DFT results

## Ca<sub>2</sub>TlInBr<sub>5</sub>Cl in P1, #1
MACE-MPA-0 (machine-learned potential) results
volume: 35.4 A^3/atom

## CdZn3Te4 in P-4m2
HSE06 results
volume: 30.5 A^3/atom

## rhombohedral Cd4SSeTe2 in R3m, (0001) plane strained biaxially by +0.5%
HSE06 results
volume: 31.3 A^3/atom

## ZrTiAg2Cu2In2 in P-4m2
PBEsol results
ρ(300 K): 24.6 uOhm cm

## TaVN<sub>2</sub> in Pmma, #51
optB86b-vdW results
volume: 9.8 A^3/atom

## Ni3Si in Pm-3m
HISS results
lowest zone-centre optic mode frequency (negative when imaginary): 205.1 cm-1

## In7PAs6 in R3m, at 4 GPa
PBEsol results
volume: 26.1 A^3/atom

## Sn6S5Te in C2/m
HSE06 results
computed E<sub>g</sub>: 0.00 eV

## TaNi<sub>6</sub>In in P4/mmm, #123
HSE06 results
formation enthalpy: -0.22 eV per atom

## HfAu2Al in P63/mmc
rev-vdW-DF2 results
remark: doubtful: it includes the strain energy of another functional's geometry
formation enthalpy: -0.51 eV per atom

## Au<sub>2</sub>PdSn in R3m, #160
HSE03 results
volume: 20.1 A^3/atom

## Sn<sub>2</sub>MoS<sub>2</sub>Se<sub>4</sub> in P-3m1, #164
rVV10 results
remark: doubtful: two programs disagree under rVV10
density of states N(E) averaged over approximately E<sub>F</sub> ± 0.2 eV: 0.269 states/eV per atom
spin polarization P close to the Fermi level: 79.88 %
largest on-site spin moment: 1.745 μ_B

## Ti<sub>4</sub>Pt<sub>4</sub>Sn<sub>3</sub>Si in Pmm2, #25
r²SCAN results
remark: without LO-TO splitting
maximum zone-center phonon frequency (no LO-TO splitting): 321 cm-1

## Ca2Rh3In in R-3m
r²SCAN results
mass density: 7.290 g/cm3
mean nearest-neighbour (NN) spacing: 2.826 Å
cell length a: 5.566 Å
c-axis lattice parameter: 12.83 Å
average nearest-neighbor distance at the 6-coordinate In site: 2.675 Å

## Cs<sub>2</sub>CdSnI<sub>6</sub> in Fm-3m, #225
BEEF-vdW results
remark: without LO-TO splitting
maximum zone-center phonon frequency (no LO-TO splitting): 112 cm-1

## HgMg3Te2Se2 in Cmm2
PBEsol results
orientationally averaged effective hole mass (harmonic average): 0.276 m₀
Hill shear modulus: 13.15 GPa
Young's modulus (Voigt–Reuss–Hill average): 35.65 GPa
highest Gamma-point phonon wavenumber of the calculated cell: 284.4 cm-1
ΔH<sub>mix</sub> relative to HgMg<sub>3</sub>Se<sub>4</sub> (P-43m) and HgMg<sub>3</sub>Te<sub>4</sub> (P-43m): 13.46 meV per atom
Poisson's ratio (Hill): 0.355